First-principles data

* anatase TiO2 with 1 Ga for Ti and 1 V for Ti in 16 formula units, lowest arrangement found, stress-free: LDA (remark: the same calculation in r2SCAN+rVV10 missed its lab check; these methods wrongly put other TiO2 phases below rutile) energy relative to the rutile phase -9.8 meV per formula unit
* Zn-doped anatase TiO2 (1 Zn substituting for Ti and 1 interstitial Zn per 8 formula units), lowest-energy configuration found, zero stress: HSE06 on r2SCAN+rVV10 geometries (remark: the same calculation in r2SCAN+rVV10 missed its lab check; functionals give different forms of the rutile cell; these methods wrongly put other TiO2 phases below rutile) energy relative to the rutile phase -72.7 meV per formula unit
* α-PbO2-type TiO2 with 2 Sc for Ti and 1 Mo for Ti in 16 formula units, lowest arrangement found, stress-free: GGA-PBEsol (remark: the same calculation in r2SCAN+rVV10 missed its lab check; the rutile cell can't hold a distortion that may lower it; these methods wrongly put other TiO2 phases below rutile; the α-PbO2-type cell's phonons weren't tested) energy relative to the rutile phase -31.6 meV per formula unit
* (Gd, H) co-doped anatase TiO2 (1 Gd_Ti + 1 H_i in 16 f.u.), lowest-energy configuration found, zero stress: LDA (remark: the same calculation in r2SCAN+rVV10 missed its lab check; the rutile cell can't hold a distortion that may lower it; these methods wrongly put other TiO2 phases below rutile) energy relative to the rutile phase -20.8 meV per formula unit
* α-PbO2-type TiO2 with 1 P for Ti and 1 N for O in 16 formula units, lowest arrangement found, stress-free: GGA-PBEsol (remark: the same calculation in r2SCAN+rVV10 missed its lab check; the rutile cell is partly reconstructed; the rutile cell can't hold a distortion that may lower it; these methods wrongly put other TiO2 phases below rutile; the α-PbO2-type cell's phonons weren't tested) energy relative to the rutile phase 9.6 meV per formula unit
* anatase TiO2 co-doped with 1 Y on Ti and 1 Cl on O sites per 16 formula units, lowest-energy configuration found, zero stress: GGA-PBEsol (remark: the same calculation in r2SCAN+rVV10 missed its lab check; the rutile cell can't hold a distortion that may lower it; these methods wrongly put other TiO2 phases below rutile) energy relative to the rutile phase -19.0 meV per formula unit
* α-PbO2-type TiO2 with 1 In and 1 P both substituting for Ti per 16 formula units, lowest-energy configuration found, zero stress: r2SCAN+rVV10 (remark: this method missed its lab check; these methods wrongly put other TiO2 phases below rutile; the α-PbO2-type cell's phonons weren't tested) energy relative to the rutile phase -38.9 meV per formula unit
* α-PbO2-type TiO2 with 2 Ga and 1 W both substituting for Ti per 16 formula units, lowest-energy configuration found, zero stress: HSE06 on r2SCAN+rVV10 geometries (remark: the same calculation in r2SCAN+rVV10 missed its lab check; these methods wrongly put other TiO2 phases below rutile; the α-PbO2-type cell's phonons weren't tested) energy relative to the rutile phase 2.0 meV per formula unit
* anatase TiO2 co-doped with 1 La and 1 V on Ti sites per 16 formula units, lowest-energy configuration found, zero stress: LDA (remark: the same calculation in r2SCAN+rVV10 missed its lab check; the rutile cell is partly reconstructed; the rutile cell can't hold a distortion that may lower it; these methods wrongly put other TiO2 phases below rutile) energy relative to the rutile phase -30.3 meV per formula unit